Simulation summary

When a (10-10) slab of CoPtF6 (R-3) (7.2 Å thick layer) is calculated with HISS, the electron affinity is 8.12 eV. We ran LDA+U on the (001) surface of NiTi2O5 (Cmcm) (9.8 Å film) and found that its electron affinity is 3.32 eV. When a (100) slab of Ga5PAs4 (Imm2) (6.0 Å thick layer) is calculated with PBEsol+D3(BJ), the electron affinity is 4.79 eV. We ran GGA-PBEsol on a (10-11) slab of BaAl2Ti2O8 (P-3) (8.2 Å thick layer) and found that its electron affinity is 2.45 eV. When a (110) slab of Cs2KCrBr6 (Fm-3m) (7.9 Å thick layer) is calculated with HSE, the electron affinity is 3.52 eV. We ran HSE12 on a neutral Au vacancy in a sheet of AuInTe2 (32-atom cell) and found that its electron affinity is 4.47 eV. When a sheet of TiP2O6F2 (P-3m1) (1 layer) is calculated with r²SCAN, the electron affinity is 5.27 eV. When a (010) slab of Cs2AgCuO4 (Amm2) (10.4 Å thick layer) is calculated with r²SCAN+rVV10, the electron affinity is 2.55 eV. When a (100) slab of Al5P4Sb (I-4) (17.7 Å thick layer) is calculated with rev-vdW-DF2, the electron affinity is 4.47 eV. We ran r²SCAN on a (001) slab of TlCl (Fm-3m) (12.7 Å thick layer) and found that its electron affinity is 2.32 eV. We ran HISS on the Ga_{Ge} defect (site 3 of 4) in a sheet of Ge4SSe3 (substituted fraction x = 1/16) and found that its electron affinity is 4.09 eV. We ran r²SCAN+D3(BJ) on a free-standing 2D crystal of Ca2SCl2 (R-3m) (2 ML) and found that its electron affinity is 3.22 eV. When a (001) slab of CoTeO3 (Pnma) (10.5 Å thick layer) is calculated with r²SCAN (remark: not the ground state), the electron affinity is 3.64 eV. We ran DFT-LDA on a (001) slab of CsKO (C2/m) (13.5 Å thick layer) and found that its electron affinity is 1.64 eV. We ran BEEF-vdW on a (100) film of SrS3 (about 13 Å thick, with Se for the outermost S) and found that its electron affinity is 4.26 eV. We ran r²SCAN+rVV10 on the (100) surface of MgZnO2 (P4/nmm) (4.5 Å film) and found that its electron affinity is 3.98 eV. When a (010) slab of In2GaAl2As5 (Imm2) (4.1 Å thick layer) is calculated with HISS+SOC, the electron affinity is 3.46 eV. When a sheet of YInI6 (C2) (3 layers) is calculated with rVV10, the electron affinity is 5.06 eV. When a (010) slab of Cd2ZnTe3 (Cc) (20.2 Å thick layer) is calculated with GGA-PBEsol, the electron affinity is 4.05 eV. We ran BLYP+D3(BJ) on the (010) surface of InGaP2 (Pmc21) (13.9 Å film) and found that its electron affinity is 3.54 eV. We ran GGA-PBEsol on a (010) slab of SnGeBi2Se5 (Cm) (5.8 Å thick layer) and found that its electron affinity is 3.59 eV. When a (100) slab of Al2MoO6 (P42/mnm) (4.5 Å thick layer) is calculated with GGA-PBEsol, the electron affinity is 5.71 eV. We ran r²SCAN on a (110) slab of TlTaF6 (Fm-3m) (10.0 Å thick layer) and found that its electron affinity is 3.57 eV. We ran HSE on a (010) slab of arsenopyrite-type FeAsSe (14.5 Å thick layer) and found that its electron affinity is 4.41 eV. We ran HSE12 on a (110) slab of CsRbTe3 (Cmc21) (13.7 Å thick layer) and found that its electron affinity is 2.70 eV. When a (100) slab of KHS (Cmcm) (7.0 Å thick layer) is calculated with r²SCAN, the electron affinity is 0.97 eV. We ran HISS on the (010) surface of BaAgBiSe3 (P21/m) (4.3 Å film) and found that its electron affinity is 2.80 eV. When a (110) slab of BaAu2Si (I41/amd) (3.8 Å thick layer) is calculated with LAK, the electron affinity is 3.26 eV. We ran HSE on a (110) slab of LaCN2F (P21/m) (6.3 Å thick layer) (remark: doubtful: the cells may differ in a second way, such as a distortion that only some of them made, so their differences needn't come from the stated change) and found that its electron affinity is 1.37 eV. When a (110) slab of MgCd4O5 (I4/mmm) (9.3 Å thick layer) is calculated with GGA-PBEsol, the electron affinity is 4.69 eV. We ran TASK on a free-standing 2D crystal of ZrSSe (Pmn21) (2 ML) and found that its electron affinity is 4.86 eV. We ran DFT-LDA on a (100) slab of BiSO (I4/mmm) (3.9 Å thick layer) and found that its electron affinity is 3.86 eV.